Computed values

Formula; System; Theory; Remark; Result
SiMe4 adsorbed on a free monolayer of MoS2, with one top S in 16 missing; coverage 0.72 per nm², intact; RPBE-D3//r2SCAN+rVV10; not checked against measurements; adsorption energy (negative if bound) -0.49 eV
H2O(ads) on surface-fluorinated monoclinic-phase HfO2(-111) with 18.3 F per 100 Å²; adsorbed without dissociation, 0.76/nm²; RPBE-D3//r2SCAN+rVV10; "not checked against measurements; the surface is metastable, as it has a lower form; a bond of the surface opens"; adsorption energy (negative if bound) -0.72 eV
amorphous Al2O3 bearing 7.2 OH per nm², with adsorbed SiF4; adsorbed without dissociation, 0.90/nm²; r2SCAN+rVV10; "not checked against measurements; one small patch, and a learned potential made the glass; the surface is metastable, as it has a lower form; a bond of the surface opens"; adsorption energy (negative if bound) -1.22 eV
Al(C2H5)Cl2 adsorbate on Al3Ti(110), Al-terminated; -; optB88-vdW//rev-vdW-DF2; the same calculation in rev-vdW-DF2 missed its lab check; "adsorption energy E_ads (negative = bound) -1.83 eV; E_f (vs. Al(s), CH4(g), HCl(g), H2(g)) -2.84 eV"
atomic F adsorbed on bare monoclinic ZrO2(001); coverage 0.93 per nm²; r2SCAN+rVV10; "not checked against measurements; the surface is metastable, as it has a lower form; a bond of the surface opens"; "adsorption energy (negative if bound) -3.74 eV; adsorption energy referenced to half a gas-phase F2 molecule -2.88 eV"
aniline adsorbed on Si(100)-(2×1), with one H on each dimer atom; adsorbed without dissociation, 0.85/nm²; RPA+rSE@PBEsol//r2SCAN+rVV10; not checked against measurements; adsorption energy (negative if bound) -0.36 eV
SiHCl3 adsorbed on Si0.5Ge0.5(100)-(2×1), with one Cl on each dimer atom; coverage 0.82 per nm², intact; r2SCAN+rVV10; "not checked against measurements; one random arrangement of the alloy"; adsorption energy (negative if bound) -0.28 eV
CHF3 adsorbed on amorphous SiO2 with 4.1 OH per nm²; coverage 0.69 per nm², intact; RPBE-D3//r2SCAN+rVV10; "the same calculation in r2SCAN+rVV10 missed its lab check; one small patch, and a learned potential made the glass; the surface is metastable, as it has a lower form"; adsorption energy (negative if bound) -0.30 eV
Ru(acac)3 adsorbed on amorphous Si3N4 with 4.3 NH2 and 4.3 NH per nm²; adsorbed without dissociation, 0.43/nm²; ωB97M-V//r2SCAN+rVV10; "not checked against measurements; one small patch, and a learned potential made the glass; the surface is metastable, as it has a lower form"; adsorption energy (negative if bound) -1.30 eV
HF adsorbed on graphite(0001); adsorbed without dissociation, 0.77/nm²; RPBE-D3//r2SCAN+rVV10; not checked against measurements; adsorption energy (negative if bound) -0.16 eV
TiCl4 on hydroxylated hexagonal La2O3(0001) at 10.0 OH nm⁻²; adsorbed without dissociation, 0.83/nm²; RPBE-D3//r2SCAN+rVV10; "not checked against measurements; one of several forms of this termination; the surface is metastable, as it has a lower form; a bond of the surface opens"; adsorption energy (negative if bound) -3.22 eV
atomic O adsorbed on bare Ru(10-10); coverage 1.09 per nm²; r2SCAN+rVV10 in VASP; "this method missed its lab check; may be in another magnetic state"; "adsorption energy (negative if bound) -5.51 eV; adsorption energy referenced to half a gas-phase O2 molecule -2.70 eV"
SiCl2I2 adsorbed on Si-terminated CoSi2(111); -; optB88-vdW//rev-vdW-DF2; the same calculation in rev-vdW-DF2 missed its lab check; "adsorption energy E_ads (negative = bound) -0.70 eV; formation energy relative to HCl(g), SiH4(g), HI(g) and H2(g) -3.66 eV"
InMe3 adsorbed on AlN(0001), with NH2 on three in four of the top Al atoms and NH3 on the rest; adsorbed without dissociation, 1.00/nm²; ωB97M-V//r2SCAN+rVV10; "not checked against measurements; the slab has an unscreened polarization field"; adsorption energy (negative if bound) -0.92 eV
MoO2I2 adsorbed on Mo(321); -; r2SCAN+rVV10//rev-vdW-DF2; the same calculation in rev-vdW-DF2 missed its lab check; "adsorption energy E_ads (negative = bound) -7.81 eV; E_f (vs. Mo(s), HI(g), H2O(g), H2(g)) -8.22 eV"
HfCl4 adsorbed on 4H-SiC(000-1), with one H on each top C atom; coverage 1.02 per nm², intact; RPA+rSE@PBEsol//r2SCAN+rVV10; not checked against measurements; adsorption energy (negative if bound) -0.37 eV
AlMeCl2 adsorbed on bare cubic TaN(100), distorted; coverage 0.65 per nm², intact; r2SCAN+rVV10; "this method missed its lab check; the thin slab distorts; counts from the monomer, though the vapour can be largely dimers; the surface is metastable, as it has a lower form"; adsorption energy (negative if bound) -3.20 eV
N2 adsorbed on Si-terminated tetragonal MoSi2(112) precovered with 16.9 Si per nm²; 1.24 nm² cell; r2SCAN+rVV10//rev-vdW-DF2; "the same calculation in rev-vdW-DF2 missed its lab check on clean surfaces; the surface itself rearranges; the layer rearranges into a lower form than its reference; the layer has a lower arrangement that the search missed"; "adsorption energy E_ads (negative = bound) -0.14 eV; ΔE_ads relative to the clean surface (positive = weaker adsorption) -0.02 eV"
Al(CH3)3 adsorbed on the Al/Ni-terminated (110) surface of NiAl at an acetylacetonate precoverage of 2.4 nm⁻²; 1.64 nm² cell, acac: acetylacetonate; rev-vdW-DF2; this method missed its lab check on clean surfaces; adsorption energy E_ads (negative = bound) -0.56 eV
phenol adsorbed on Ir(111), with a quarter layer of O in fcc hollows (2×2); adsorbed without dissociation, 0.98/nm²; r2SCAN+rVV10; "not checked against measurements; a bond of the surface opens"; adsorption energy (negative if bound) -2.03 eV
Si2H6 adsorbate on a clean TiN(100) substrate; adsorbed without dissociation, 0.86/nm²; rev-vdW-DF2; the same calculation in r2SCAN+rVV10 missed its lab check; adsorption energy (negative if bound) -0.86 eV
Al(N(CH3)2)2Cl adsorbed on the Al-terminated γ-TiAl(110) surface; -; RPBE//rev-vdW-DF2; the same calculation in rev-vdW-DF2 missed its lab check; "adsorption energy E_ads (negative = bound) -1.40 eV; E_f [Al(s)/CH4(g)/NH3(g)/HCl(g)/H2(g) references] 1.79 eV"
dicobalt hexacarbonyl tert-butylacetylene adsorbed on fluorinated β-Ga2O3(010), with 2.9 terminal F and 8.7 bridging F per nm²; adsorbed without dissociation, 0.73/nm²; ωB97M-V//r2SCAN+rVV10; "not checked against measurements; the surface is metastable, as it has a lower form"; adsorption energy (negative if bound) -1.40 eV
tBuCOOH adsorbed on bare Cu2O(111); adsorbed without dissociation, 0.81/nm²; HSE06-D3//r2SCAN+rVV10; -; adsorption energy (negative if bound) -1.88 eV